Calculated properties

r2SCAN+rVV10 run on (2×1)-reconstructed Si(100) carrying one H on every dimer atom, etch step H2O2(g) → H2O (near the surface, with no covalent bond to it) + O (on the site's own Ge and its neighbour Si), with the surface's Ge-Si (the named bond) parted (the first reaction of H2O2 near the Ge-Si dimer bond of (*Si)2(*SiH)GeH; Ge in place of the reacting Si atom), surface unit cell of 1.18 nm² finished: O-O distance at the transition state, a bond that the reaction breaks = 1.69 Å, lower bound on ν‡, the imaginary frequency at the saddle point = 378 cm⁻¹